{"compound": "cubic yttria", "space_group": "Ia3̄", "system": "Ir-for-Y substitution, on the 8a site with 6 O neighbours at a mean 2.28 Å", "method": "DD-RSH-CAM", "distance from the Ir atom to its nearest neighbour, O (charge 0) [Å]": 2.14, "displacement of the Ir atom from the lattice site (charge 0) [Å]": 0.00, "distance from the Ir atom to its nearest neighbour, O (charge -1) [Å]": 2.18, "displacement of the Ir atom from the lattice site (charge -1) [Å]": 0.00, "distance from the Ir atom to its nearest neighbour, O (charge -2) [Å]": 2.19, "displacement of the Ir atom from the lattice site (charge -2) [Å]": 0.06}
{"compound": "outward diffusion of N at the Si-terminated TaSi2(10-12) surface", "system": "1.0 N atoms/nm², from its most stable site up to 2.15 Å deep to that on the surface", "method": "BEEF-vdW on rescaled rev-vdW-DF2 geometries", "remark": "not checked against measurements", "overall barrier (without zero-point energy) [eV]": 0.45}
{"compound": "reaction Ti(CH3)CpCl2* + H* → TiCpCl2* + CH4* on Al-terminated Al3Ti(110)", "method": "optB88-vdW//rev-vdW-DF2", "remark": "the same calculation in rev-vdW-DF2 missed its lab check; the barrier may be far too high, as the path may not begin at the reactant's lowest pose", "activation barrier from the separately adsorbed reactants [eV]": 0.94}
{"compound": "the reaction CH3OH* → CH3O* + H* on Ni/Si-terminated NiSi(010) (axes b < a < c)", "method": "optB88-vdW//rev-vdW-DF2", "remark": "not checked against measurements", "reaction energy (each species adsorbed separately) [eV]": -1.02}
{"compound": "the gas-phase ion-pair formation e⁻ + Sn(OtBu)3 → Sn(OtBu)2⁻ + OtBu⁺ (rearranged) + e⁻", "method": "PBE0-D3(BJ)//ωB97X-D3(BJ)", "remark": "not checked against measurements", "thermochemical threshold energy at 0 K [eV]": 6.58}
{"compound": "tetragonal (P42/nmc) Hf0.5Zr0.5O2 with Ge on 3.12% of the cation sites and uncompensated vacancies on 3.12% of the O sites", "system": "stress-free, one quasi-random Zr16Hf15GeO62 cell", "method": "DFT (LDA)", "remark": "the same calculation in r2SCAN+rVV10 missed its lab check", "energy relative to the polar Pca21 phase [meV per formula unit]": 9.6}
{"compound": "amorphous mixed oxide of indium, gallium and zinc in the atomic proportions 5:1:6", "system": "In atom (bonded to 4 O; to 5 O without the defect; 2.25 Å from the defect) at an O vacancy (charge +2; the missing O was bonded to 4 In; nearest metals In at 1.7 Å, In at 2.1 Å, In at 2.3 Å, In at 2.5 Å and Zn at 3.2 Å)", "method": "LAK on r²SCAN geometries", "remark": "such values missed their lab check, which had only other elements; a learned potential made the glass; includes a lasting rearrangement of the glass", "quadrupole coupling C_Q of ¹¹⁵In [MHz]": 262}
{"compound": "gas-phase reaction W(NtBu)2(NMe2)2 + H2O → W(NtBu)2(NMe2)(OH) + HNMe2", "method": "transition-state theory on ωB97M-V//PBE0-D3(BJ)", "remark": "not checked against measurements; the barrier from the reactants' complex may be much higher", "log10 of the rate per molecule in s⁻¹ under 100 Pa of the co-reactant (200 °C)": -1.8, "log10 of the rate per molecule in s⁻¹ under 100 Pa of the co-reactant (300 °C)": -1.2, "log10 of the rate per molecule in s⁻¹ under 100 Pa of the co-reactant (400 °C)": -0.8}
{"compound": "step in which adsorbed CHCHCHCHC(CH)O and adsorbed O react to give adsorbed CHCHCHCHC(C)O and adsorbed OH on Ir(211)", "method": "RPBE//rev-vdW-DF2", "remark": "not checked against measurements", "reaction energy (each species adsorbed separately) [eV]": -0.04}
{"compound": "silicon (Si)", "system": "O in an interstitial position neighboring H in an interstitial position, charge -1, Cs symmetry, local vibrational mode: the 2nd highest of 5, an asymmetric Si-O-Si stretch", "method": "RPBE at r²SCAN's lattice", "harmonic wavenumber (64-site cell, one k-point) [cm-1]": 999}
{"compound": "interstitial Cu in a-SiCN:H with 39 at.% H", "system": "mean over cells' lowest sites", "method": "HSE06 on r²SCAN geometries", "remark": "not checked against measurements; the glass is a bond-switching model; an electronic state is unsure; inside a band", "transition level above valence band (+2/+1) [eV]": -0.32}
{"compound": "gaseous TiH3⁻", "system": "triplet, anion of: titanium trihydride", "method": "ωB97X-D3(BJ)", "shortest Ti-H distance (center to ligand) [Å]": 1.876, "longest Ti-H distance (center to ligand) [Å]": 1.906, "smallest H-Ti-H angle [degrees]": 111, "largest H-Ti-H angle [degrees]": 125}
{"compound": "LiZnGe", "space_group": "P-6m2", "system": "r2SCAN structure", "method": "r²SCAN + SOC + Boltzmann transport with a constant mean free path", "remark": "not checked against measurements", "transverse orbital magnetoresistance Δρ/ρ (averaged over three axes, with field times mean free path at 100 T nm) [%]": 1.2, "transverse orbital magnetoresistance Δρ/ρ (averaged over three axes, with field times mean free path at 1000 T nm) [%]": 39, "longitudinal orbital magnetoresistance Δρ/ρ (averaged over three axes, with field times mean free path at 100 T nm) [%]": 0.27, "longitudinal orbital magnetoresistance Δρ/ρ (averaged over three axes, with field times mean free path at 1000 T nm) [%]": 7.3}
{"compound": "cubic molybdenum (Mo)", "space_group": "Im3̄m", "system": "Mo divacancy", "method": "r²SCAN + transition-state theory with r²SCAN vibrations", "remark": "this method missed its lab check on diffusion in compounds, but not in pure metals", "log10 of the defect's own diffusion coefficient in cm²/s at 300 °C": -13.7}
{"compound": "strontium-doped tetragonal ZrO₂ (space group P42/nmc) with Sr on 3.12% of its cation sites and compensating vacancies on 1.56% of its O sites", "system": "clamped to the polar phase's (111) plane at +2% biaxial strain, in its own lowest orientation, one quasi-random Zr31SrO63 cell", "method": "DFT-r2SCAN", "remark": "the same calculation in r2SCAN+rVV10 missed its lab check; the tetragonal cell is distorted, and is tetragonal only on average", "mean static permittivity (at fixed strain)": 32.3, "static permittivity normal to the film (at fixed strain, with its fourfold axis at about 55° to the film's normal)": 29.6, "lowest principal static permittivity (at fixed strain)": 22.2, "middle principal static permittivity (at fixed strain)": 33.9, "highest principal static permittivity (at fixed strain)": 40.7}
{"compound": "baddeleyite (zirconium dioxide)", "system": "Mn-for-Zr substitution, in its lowest form at each charge", "method": "DFT-HSE06", "remark": "not checked against measurements", "transition level above valence band (0/-1) [eV]": 1.92, "pressure coefficient of the transition level's height above the valence band (0/-1) [meV/GPa]": 32, "pressure coefficient of the transition level's depth below the conduction band (0/-1) [meV/GPa]": -36}
{"compound": "step in which adsorbed RuCl₂(CO)₃ and adsorbed Si react to give adsorbed RuCl(CO)₃ and adsorbed SiCl on Ru(0001)", "method": "harmonic transition-state theory on r²SCAN+rVV10//rev-vdW-DF2", "remark": "the same calculation in rev-vdW-DF2 missed its lab check on barriers; only an estimate, as no saddle converged; further bonds break past the saddle", "log10 of the forward rate constant in s⁻¹ (200 °C, per site at unit coverages)": 6.7, "log10 of the forward rate constant in s⁻¹ (300 °C, per site at unit coverages)": 7.6, "log10 of the forward rate constant in s⁻¹ (400 °C, per site at unit coverages)": 8.3, "log10 of the backward rate constant in s⁻¹ (300 °C, per site at unit coverages)": 3.2}
{"compound": "gas-phase reaction AlHF2 → AlF + HF", "method": "CCSD(T)//PBE0-D3(BJ)", "remark": "the same calculation in ωB97M-V missed its lab check", "reaction enthalpy at 298 K [kJ/mol]": 233.8}
{"compound": "gas-phase reaction e + As(OH)₂ → OH⁺ + As(OH) + 2e", "method": "PBE0-D3(BJ)//ωB97X-D3(BJ)", "remark": "not checked against measurements", "thermochemical threshold energy at 0 K [eV]": 16.42}
{"compound": "gaseous Be2Cl4 in the saturated vapor over solid BeCl2", "system": "chain structure, space group Ibam, 2 formula units per primitive cell", "method": "PBE0-D4//rev-vdW-DF2", "remark": "the same calculation in rev-vdW-DF2 missed its lab check on differences between like compounds; melting and decomposition are ignored", "mole fraction (at the temperature where the vapor pressure is 1 Torr)": 0.39}
{"compound": "tetragonal BTO", "space_group": "P4mm", "system": "Zn-for-Ba substitution", "method": "DFT-HSE06", "remark": "the perfect host is probably unstable at 0 K", "lowest stable charge [e]": 0.00}
{"compound": "amorphous In-Zn-O with In:Zn = 2:1", "system": "In atom (bonded to 6 O; 3.04 Å from the defect) at interstitial H (charge +1; as a hydroxyl; nearest metals Zn at 2.3 Å, In at 2.6 Å, In at 2.7 Å, In at 2.8 Å and In at 2.8 Å)", "method": "LAK on r²SCAN geometries", "remark": "such values missed their lab check, which had only other elements; a learned potential made the glass", "quadrupole coupling C_Q of ¹¹⁵In [MHz]": -180}
{"compound": "amorphous SiO2 with 4.1 OH per nm²", "system": "etch step (*O)3SiF + H(g) → (*O)2SiF• + *OH (H• breaking the Si-O back bond, from the O side), at a site where one Si atom starts bonded to F at 1.58, O at 1.60, O at 1.61, O at 1.63 Å, 1.45 nm² cell", "method": "r²SCAN+rVV10", "remark": "one patch of a glass that a learned potential made; one site of one small amorphous model; the reference surface relaxed to a lower form; the surface is metastable, as it has a lower form", "length of the new O-H bond in the product [Å]": 0.97}
{"compound": "gas-phase dissociation ZnMe(OCH2CF3) → ZnMe + OCH2CF3", "method": "B2GP-PLYP-D3(BJ)//ωB97X-D3(BJ)", "remark": "not checked against measurements", "bond dissociation energy at 0 K [eV]": 4.03}
{"compound": "gaseous Mo(CO)2(N2)", "system": "name: dicarbonyl(dinitrogen)molybdenum", "method": "ωB97M-V//ωB97X-D3(BJ)", "remark": "a ground state's spin is unsure", "change in the cation's energy on relaxing from the neutral's geometry [eV]": -0.41}
{"compound": "F on O's site in amorphous Ga-Zn oxide (Ga:Zn = 2:1)", "system": "at an O site originally bonded to Ga at 1.84 Å, Ga at 1.86 Å, Ga at 1.89 Å", "method": "DFT-HSE06", "remark": "a learned potential made the glass; not checked against measurements; one site in one model", "reaction energy of filling the O vacancy (negative if favourable) (from ½F2, charge 0 when empty and +1 when filled, Fermi level at the conduction band minimum) [eV]": -3.80, "reaction energy of filling the O vacancy (negative if favourable) (from ½F2, charge +2 when empty and +1 when filled, Fermi level at the conduction band minimum) [eV]": -5.03}
{"compound": "amorphous InGaZnO₄ generated with a cooling rate of 270 K/ps", "system": "In atom (bonded to 4 O; to 5 O without the defect; 3.24 Å from the defect) at an O vacancy holding two H (charge 0; as two H on metals; the missing O was bonded to 2 In and 2 Zn; nearest metals Zn at 1.8 Å, Zn at 2.0 Å, In at 2.2 Å, Ga at 3.4 Å and Ga at 3.5 Å)", "method": "LAK on r²SCAN geometries", "remark": "such values missed their lab check, which had only other elements; a learned potential made the glass; includes a lasting rearrangement of the glass; the sign means little, as η is near 1", "quadrupole coupling C_Q of ¹¹⁵In [MHz]": -300}
{"compound": "gas-phase conversion of IrH(CO)₄ to Ir(CH₃O)(CO)₄ via protonolysis by CH₃OH with release of H₂", "method": "r²SCAN-D4//ωB97X-D3(BJ)", "remark": "the same calculation in ωB97M-V missed its lab check on transition metals' reaction enthalpies", "reaction enthalpy at 298 K [kJ/mol]": 93.3}
{"compound": "gaseous PO2Br", "system": "name: bromodioxophosphorus", "method": "binary-encounter-Bethe (BEB) theory on Hartree-Fock orbitals with an ωB97M-V threshold", "remark": "not checked against measurements", "total electron-impact ionization cross section at 12 eV [Å²]": 0.00173, "total electron-impact ionization cross section at 15 eV [Å²]": 0.473, "total electron-impact ionization cross section at 20 eV [Å²]": 2.08, "total electron-impact ionization cross section at 30 eV [Å²]": 4.76, "total electron-impact ionization cross section at 50 eV [Å²]": 7.22, "total electron-impact ionization cross section at 70 eV [Å²]": 7.95}
{"compound": "β-silicon nitride", "space_group": "P6₃/m", "system": "P-for-Si substitution neighboring a C-for-Si substitution, charge +1, Cs symmetry, local vibrational mode: the highest of 5, mainly a stretch of N-C", "method": "DFT-r2SCAN", "angle of the motion from the c axis (for the defect's C) [degrees]": 90}
{"compound": "first transition state in the aqueous cleavage of the Si-O bond of SiH-O at a corner of the cage Si4O6, whose other corners bear H (a cluster model of hydrogen silsesquioxane) by H3PO4", "system": "3 further explicit waters, etchant at 1 mol/L, associative path; at this point: Si-O forms", "method": "B3LYP-D4/C-PCM", "Si-O distance (bond to the leaving group) [Å]": 1.673, "magnitude of the imaginary frequency [cm-1]": 72, "Si-O distance (forming bond) [Å]": 2.180, "angle between the forming bond and the bond to the leaving group [degrees]": 84}
{"compound": "gaseous SiMe2(NC4H8)", "system": "name: dimethyl(pyrrolidino)silicon", "method": "ωB97M-V//ωB97X-D3(BJ)", "Si 3p share of the extra electron's orbital in the relaxed anion [%]": 60, "Si 3s share of the extra electron's orbital in the relaxed anion [%]": 20, "C 2p share of the extra electron's orbital in the relaxed anion [%]": 7, "H 1s share of the extra electron's orbital in the relaxed anion [%]": 6, "root-mean-square radius of the extra electron's orbital in the relaxed anion [Å]": 1.9}